Computed values

* wurtzite ZnO (P6₃mc), Re_{Zn} center, charge +3, spin 1, about C3v symmetry, nucleus: Zn with 4 O at 1.95 to 2.09 Å, 3.46 Å from the atom with the most spin, mean of 3 alike: PBEsol on HSE06 geometries (remark: the isotropic part lacks core polarization) a_iso(⁶⁷Zn) 8.09 MHz, axial hyperfine parameter b(⁶⁷Zn) (where A∥ = a + 2b) 0.52 MHz